Calculated properties

Crystal & System & Functional & Remark & Result \\
\hline
fluorinated monoclinic HfO₂(1̄11) with 18.3 × 10¹⁴ F atoms/cm² & one impact of a neutral 75 eV Ar atom, normal incidence, impact parameters 1.14 Å to F (1.0 Å above the surface) and 1.30 Å to Hf (0.5 Å below), slab at 0 K, depth measured from the topmost host atom, positive inward & r2SCAN molecular dynamics & one trajectory, not a mean & projectile kinetic energy E_k at time 0.7 fs 75.02 eV; projectile kinetic energy E_k at time 4.1 fs 74.91 eV; projectile kinetic energy E_k at time 7.5 fs 73.67 eV; projectile kinetic energy E_k at time 11 fs 67.28 eV; projectile kinetic energy E_k at time 14.7 fs 56.93 eV; projectile kinetic energy E_k at time 18.8 fs 48.73 eV \\
Si(100)-(2×1):F with one F per dimer Si atom & one impact of a neutral 5 eV F atom, perpendicular incidence, path 1.31 Å from one Si lying 2.5 Å below the top and 0.63 Å from a second Si lying 3.9 Å below the top, slab temperature 0 K, depths referenced to the highest host atom, positive downward & r2SCAN molecular dynamics & one trajectory, not a mean & projectile kinetic energy E_k at time 50.8 fs 7.01 eV; projectile kinetic energy E_k at time 58.3 fs 6.57 eV; projectile kinetic energy E_k at time 68.8 fs 4.69 eV; projectile kinetic energy E_k at time 87.8 fs 1.56 eV; projectile kinetic energy E_k at time 175.2 fs 0.69 eV; projectile kinetic energy E_k at time 259.2 fs 0.23 eV \\
(0001) surface of β-Si₃N₄ bearing 6.0 NH₂ and 6.0 NH per nm², with 6.0 NH₂ per nm² replaced by Cl & one impact of a neutral 25 eV Ar atom, normal incidence, aimed 0.1 Å from the highest Si atom, on a line passing 1.00 Å from an Cl 1.7 Å above the top and 0.10 Å from an Si 0.1 Å below the top, slab at 0 K, depths below the host's highest atom, negative above it & r2SCAN molecular dynamics & one trajectory, not a mean & projectile kinetic energy E_k at time 37.6 fs 8.54 eV; projectile kinetic energy E_k at time 49.6 fs 3.70 eV; projectile kinetic energy E_k at time 112.5 fs 1.50 eV; projectile kinetic energy E_k at time 156 fs 1.80 eV; projectile kinetic energy E_k at time 177 fs 2.08 eV; projectile kinetic energy E_k at time 214.5 fs 2.34 eV \\
self-supported h-BN sheet one atomic layer thick & one impact of a neutral 25 eV H atom, vertical incidence, aimed 0.1 Å from the highest B, line passing 0.10 Å from an B and 1.38 Å from an N, both at z = 0 (the top), slab 0 K, depth below the host's top atom, negative above & r2SCAN molecular dynamics & one trajectory, not a mean & projectile kinetic energy E_k at time 0.1 fs 25.04 eV; projectile kinetic energy E_k at time 1 fs 25.01 eV; projectile kinetic energy E_k at time 2 fs 24.75 eV; projectile kinetic energy E_k at time 2.9 fs 22.01 eV; projectile kinetic energy E_k at time 3.8 fs 0.68 eV; projectile kinetic energy E_k at time 4.6 fs 14.45 eV \\
F-bearing amorphous SiO₂, rearranged & one impact of a neutral 35 eV Ar atom, incident along the normal, aimed at a point 0.1 Å from the highest atom, which is F, on a line that passes 0.10 Å from F 0.8 Å above the top and 1.02 Å from Si 0.4 Å below the top, slab at 0 K, at the moment of the greatest force on the projectile & r2SCAN molecular dynamics & the total energy wasn't well conserved; one trajectory, not a mean; a learned potential made the glass & E_kin of the projectile 13.84 eV \\